First-principles data

With DFT-PBEsol, we obtain for YSc2Ga3N6 [Cm, monoclinic] (on the lattice of YSc2In3N6) a calculated band gap of 1.42 eV.

With mBJ, we obtain for CsMoIn2F6 [Fm-3m, cubic] a calculated band gap of 1.58 eV.

Calculations on In3PAsSb [Imm2, orthorhombic] with revPBE yield a calculated band gap of 0.00 eV.

Calculations on La2FeAlO6 [Pmmm] with vdW-DF-C09 yield a calculated band gap of 0.00 eV.

With hybrid DFT (HSE06), we obtain for AlInO3 [P6_3/mmc, hexagonal] a calculated band gap of 3.77 eV.

With DFT-PBE, we obtain for Cr3MnGaSn [P4mm] a calculated band gap of 0.00 eV.

Calculations on Pt2NiCu9 [P4/mmm, tetragonal] with DFT (LDA) yield a calculated band gap of 0.00 eV.

Calculations on HgCd2S2Se [P3m1] with hybrid DFT (HSE06) yield a calculated band gap of 0.85 eV.